{"compound": "SnCdZn2O4", "space_group": "Pm", "method": "GGA-PBEsol", "remark": "doubtful", "directionally averaged hole effective mass (harmonic mean) [m_0]": 1.454}
{"compound": "rhombohedral ordered In₀.₅Al₁.₅O₃", "space_group": "No. 146", "method": "PBE+D3", "directionally averaged hole effective mass (harmonic mean) [m_0]": 2.333}
{"compound": "MgZnBr4", "space_group": "Cmmm", "method": "RPBE", "directionally averaged hole effective mass (harmonic mean) [m_0]": 1.609}
{"compound": "rhombohedral magnesium zinc tin oxide (MgZnSn₂O₆)", "space_group": "No. 146", "system": "+1.5% biaxial strain in the (0001) plane", "method": "GGA-PBEsol", "remark": "doubtful", "directionally averaged hole effective mass (harmonic mean) [m_0]": 1.913}
{"compound": "AlIn3PAs3", "space_group": "Pm", "system": "at 4.5 GPa", "method": "GGA-PBE", "remark": "doubtful", "directionally averaged hole effective mass (harmonic mean) [m_0]": 0.112}
{"compound": "LuGaAl2O6", "space_group": "R3", "method": "GGA-PBEsol", "directionally averaged hole effective mass (harmonic mean) [m_0]": 3.159}
{"compound": "indium gallium selenide (In₅GaSe₆)", "system": "2D slab, +1.5% biaxial strain in its plane", "method": "r²SCAN", "remark": "doubtful", "directionally averaged hole effective mass (harmonic mean) [m_0]": 4.141}
{"compound": "trigonal CdZn₅S₄Se₂", "space_group": "No. 156", "system": "+1.6% uniaxial strain along [1-100]", "method": "MS2", "directionally averaged hole effective mass (harmonic mean) [m_0]": 0.399, "energy relative to the unstrained structure [meV/atom]": 1.319, "uniaxial stress (+ tensile, − compressive) [GPa]": 1.264}
{"compound": "monoclinic PtPdSe₃S", "space_group": "No. 4", "method": "GGA-PBEsol", "remark": "doubtful: the gap is so narrow that the bands may be inverted", "directionally averaged hole effective mass (harmonic mean) [m_0]": 0.604}
{"compound": "monoclinic Si₂COS", "space_group": "No. 9", "method": "WC", "directionally averaged hole effective mass (harmonic mean) [m_0]": 1.324}
{"compound": "tetragonal Os-Ga compound OsGa₃", "space_group": "No. 136", "method": "r²SCAN", "directionally averaged hole effective mass (harmonic mean) [m_0]": 0.392}
{"compound": "trigonal ordered WS₁.₅Se₀.₅", "space_group": "No. 156", "method": "LDA", "directionally averaged hole effective mass (harmonic mean) [m_0]": 0.742}
{"compound": "monoclinic zirconium chloride (ZrCl₄)", "space_group": "No. 13", "method": "optB88-vdW", "remark": "doubtful", "directionally averaged hole effective mass (harmonic mean) [m_0]": 1.741}
{"compound": "rhombohedral magnesium zinc oxide (MgZn₅O₆)", "space_group": "No. 146", "method": "PBEsol+D3(BJ)", "directionally averaged hole effective mass (harmonic mean) [m_0]": 0.604}
{"compound": "orthorhombic TiGe₂O₆", "space_group": "No. 21", "method": "PW91", "remark": "doubtful", "directionally averaged hole effective mass (harmonic mean) [m_0]": 3.528}
{"compound": "cubic cadmium scandium oxide (CdSc₂O₄)", "space_group": "No. 227", "method": "r²SCAN", "remark": "doubtful", "directionally averaged hole effective mass (harmonic mean) [m_0]": 0.943}